formula  case  method  remark  ΔE_uptake of the ligand [eV]
fluorinated α-Al2O3(0001), with 15.3 F per nm²  reaction Al* + F* + Hdmae(g) → Al(dmae)* + HF(g) (dmae = 2-dimethylaminoethoxide) at a top Al atom (originally bonded to 3 O and 3 F), 1.37 nm² cell  rev-vdW-DF2//r2SCAN+rVV10  not checked against measurements  0.09
bare m-HfO2(-111) surface  reaction Hf(OiPr)2* + iPrOH(g) → Hf(OiPr)3* + H* (on O) at a top Hf atom (originally bonded to 6 O), lateral cell area of 1.31 nm²  RPBE//r2SCAN+rVV10  not checked against measurements; a state may be metastable; crowded by its periodic images  0.76